At the DFT-r2SCAN level, a (110) film of SrCaSn (about 11 Å thick, with Pb for the outermost Ca) shows an IP of 3.66 eV.

At the r2SCAN+D3(BJ) level, SrAgZn (P-62m) shows a cell volume per atom of 24.0 Å³/atom.

At the DFT (LDA) level, the (11-20) facet of Mg2SeTe (R3m) (6.6-Å-thick slab) (remark: doubtful: it includes the strain energy of another functional's geometry) shows a surface energy of 0.48 J m⁻².

At the MACE-MPA-0 (machine-learned potential) level, a neutral vacant aluminum site (Va_Al) (site 2 of 2) in ScIn2Al2N5 (Cm) (pure-element reservoirs, 30-atom supercell) shows an energy of formation of 4.76 eV.

According to DFT-PBEsol, the (100) surface of Sc4Ge2O (I4/mmm) (8.3 Å film) has a surface energy of 1.34 J m⁻².

At the HISS level, a neutral vacant tellurium site (Va_Te) (site 4 of 4) in Cd2Hg3STe4 (Cm) (30-atom supercell) shows a calculated widest DOS gap near the Fermi level EF of 0.851 eV and a calculated HOMO-LUMO energy gap ΔEHL of 0.851 eV.

According to GAM, neutral palladium on the platinum site (Pd_Pt) (site 5 of 5) in RuPt14Pd (P4/mmm) (pure-element reservoirs, 32-atom supercell) (remark: doubtful: it includes the strain energy of another functional's geometry) has an energy of formation of 0.02 eV.

At the HISS level, manganese replacing zirconium (Mn_Zr) in ScZr2Al (P4/mmm) (1 out of 16) shows a density of states within about 0.4 eV of the Fermi energy of 0.533 states/eV per atom, a spin polarization ratio near the Fermi energy of 1.24 % and a largest local magnetic moment (spin contribution) of 4.475 μB.

According to DFT-r2SCAN, K2Au4AsPSe8 (P222) has a harmonic mean of the directional hole effective masses of 0.605 m0, a median optical transition energy of 4.647 eV and an energy relative to the composition-weighted average of KAu2PSe4 and KAu2AsSe4 in their I222 forms of 0.240 meV per atom.

At the DFT-PBEsol level, SrPb2F6 (Immm) shows a shear modulus (VRH average) of 26.81 GPa, a Young's modulus (Voigt–Reuss–Hill average) of 71.87 GPa, a Voigt-Reuss-Hill Poisson ratio ν_VRH of 0.340, a longitudinal sound speed in the polycrystalline material of 4.035 km/s and a transverse elastic wave velocity in the polycrystal of 1.985 km/s.

At the DFT-r2SCAN level, the (11-20) surface of Co3Ni2 (R-3m) (3.7 Å film) shows a density of states within about 0.2 eV of the Fermi energy of 0.915 states/eV per atom, a spin polarization ratio near the Fermi energy of -63.42 % and a largest local magnetic moment (spin contribution) of 2.134 μB.

At the DFT-r2SCAN level, tungsten replacing silicon (W_Si) in wurtz-stannite Cu2ZnSiS4 (1 out of 4) shows a substitution energy of 2.02 eV.